First-principles data

harmonic transition-state theory on RPBE//rev-vdW-DF2 gives dissociation of adsorbed I2 into 2 adsorbed I atoms on Co(0001) (remark: no saddle, as the path falls straight to the products; a reactant or product has no intact minimum) a log10 of the backward rate constant in s⁻¹ (300 °C, per site at unit coverages) of -7.2.

PBEsol ΔSCF on r²SCAN+rVV10 geometries predicts that a C atom (bonded to 2 C and S) of intact adsorbed PhSH on Mo(110), with half a layer of O in threefold hollows (2×1) (coverage 0.89 per nm²) (remark: its lab check passed, but had no case like this) has a core-level C 1s binding energy (from the Fermi level, calibrated to one measured line) of 285.13 eV.

PBEsol (partly with r²SCAN force constants) + T-matrix and Boltzmann transport predicts that the Nb_In defect in indium phosphide (InP) (charge state +2, free-carrier scattering neglected, defect concentration 1 × 10²⁰ cm⁻³) (remark: the same calculation in r2SCAN missed its lab check on dopants that give free carriers; from a small supercell, whose images affect the defect strongly) has a lattice thermal conductivity at 300 K (with only the defect's mass change) of 45.6 W/(m K).

r2SCAN gives an In atom (bonded to 5 O at 2.03 to 2.31 Å) in am-InGaZnO4 (defect-free, melt-quenched sample 2) (remark: such values missed their lab check, which had only other elements; a learned potential made the glass) a quadrupole coupling C_Q of ¹¹⁵In of -306 MHz and a field-gradient asymmetry η of 0.32.

r²SCAN+rVV10 predicts that the reaction Si-N + H2 → Si-H + H-N of one molecule with one Si-N bond in amorphous Si2N2O (at one 1.69 Å bond picked as typical, with the attacked Si bonded to 1 O and 3 N, and the leaving N to 3 Si at angles of 90° and 156° to the bond) (remark: barely checked against measurements; a learned potential made the glass; probably about 0.2 eV too low, to judge by coupled cluster on molecules; the attacked bond doesn't fully break) has a transition-state energy (relative to the free gas and the empty glass) of 2.80 eV and an activation barrier (from the molecule's lowest state beside the bond) of 2.49 eV.

rev-vdW-DF2 on r²SCAN+rVV10 geometries predicts that the reaction Ta-O + H2O → Ta-OH + H-O of one molecule with one Ta-O bond in Ta2O5 in non-crystalline form (scission of a representative 2.07 Å bond, with 6 O around the attacked tantalum and 3 Ta around the leaving oxygen, whose other bonds lie 106° and 106° from it) (remark: barely checked against measurements; a learned potential made the glass; other bonds change too; probably about 0.2 eV too low, to judge by coupled cluster on molecules; the search is unsure in glasses with a metal; the attacked bond doesn't fully break) has a transition-state energy (relative to the free gas and the empty glass) of 1.19 eV and an activation barrier (from the molecule's lowest state beside the bond) of 0.92 eV.

PBEsol ΔSCF on r²SCAN+rVV10 geometries gives a C atom (in a molecule with no bond to the surface; bonded to 2 H, C and S) of intact adsorbed EtSH on amorphous SiO2 with 4.1 OH per nm² (coverage 0.69 per nm²) (remark: not checked against measurements; one small patch, and a learned potential made the glass; the surface is metastable, as it has a lower form) a core-level C 1s binding-energy shift (relative to C bonded to 2 H, C and S in gaseous EtSH) of -0.53 eV.

B2GP-PLYP-D3(BJ)//ωB97X-D3(BJ) gives the gas-phase dissociative ionization e⁻ + Ir(hfac)(CO) → Ir(CO)⁺ + hfac + 2 e⁻ (hfac: hexafluoroacetylacetonato) (remark: not checked against measurements) a thermochemical threshold energy at 0 K of 12.66 eV.

r²SCAN+rVV10 predicts that the band of the bend of SiH bonded to Cl and two Si (the higher in wavenumber of 2 such; one mode per cell) at the reacting site before the step Cl* + H* → HCl(g) (with both atoms from the first of two neighbouring top atoms that aren't dimerised (SiH-Cl and GeH-H); each site atom also has an outer H) on (2×1) Si(001) with H termination everywhere else (A_cell = 2.4 nm²) has a harmonic wavenumber of 772 cm-1 and a harmonic wavenumber with D in place of H of 563 cm-1.

r2SCAN gives substitutional S (Ni site) at the (111) twin boundary of NiSi in the MnP structure (0.88 at/nm² of solute) (remark: not checked against measurements) a segregation energy from the same sort of site in bulk NiSi (negative if bound) (most stable site) of -1.69 eV.

RPBE gives the Au adatom on Al/Au-terminated P21/m AuAl(10-1) (ideal cut, lowest-energy termination, cell with β = 92°) (remark: not checked against measurements; may depend on the cell's size; this ideal face wouldn't be stable in equilibrium) an effective formation energy (against the bulk, stoichiometric crystal at 300 °C) of 0.05 eV.

ωB97M-V//ωB97X-D3(BJ) predicts that the gas-phase dissociation IrCp(CO)(PMe3)⁺ → IrCp(CO) + PMe3⁺ (remark: not checked against measurements; a ground state's spin is unsure) has a dissociation energy at 0 K of 4.63 eV.

r²SCAN (VASP) gives Si on B's site at the coherent twin boundary on (111) in BAs (F-43m) (a rotation twin, charge +1, relative to its site in the bulk on the polar fault's lower-energy side) (remark: not checked against measurements; uncertain by about 0.005 eV from the potential step across the fault) a site energy (1.1 Å from the fault's middle towards the anion face, in hexagonal stacking) of -0.059 eV, a site energy (1.7 Å from the fault's middle towards the cation face, in cubic stacking) of -0.011 eV, a site energy (3.8 Å from the fault's middle towards the anion face, in cubic stacking) of -0.005 eV, a site energy (4.5 Å from the fault's middle towards the cation face, in cubic stacking) of 0.025 eV and a site energy (6.6 Å from the fault's middle towards the anion face, in cubic stacking) of -0.001 eV.

r²SCAN+rVV10 gives MoO2Cl2 adsorbed at the bare (100) face of cubic TaN, distorted (coverage 0.65 × 10¹⁴ cm⁻², molecular state) (remark: this method missed its lab check; the thin slab distorts; the surface is metastable, as it has a lower form) an adsorption energy (negative if bound) of -6.75 eV.

ωB97M-V/SMD//B3LYP-D4 with 12 explicit outer waters predicts that [Cr(C3H4N2)(H2O)5]3+ (solvent: water) (octahedral, quartet, ligand bound by 1 ring N, protonated at ring N; ligand, in any protonation state: imidazole) has a total intrinsic atomic orbital charge on the outer waters of 0.90 e.

a collision-limit estimate on r²SCAN-D4//PBE0-D3(BJ) predicts that the gas-phase reaction Hf(vinyl)4 → Hf(vinyl)3 + vinyl (remark: not checked against measurements) has a log10 of an upper bound on the high-pressure rate constant in s⁻¹ (200 °C) of -17.3, a log10 of an upper bound on the high-pressure rate constant in s⁻¹ (300 °C) of -10.9 and a log10 of an upper bound on the high-pressure rate constant in s⁻¹ (400 °C) of -6.4.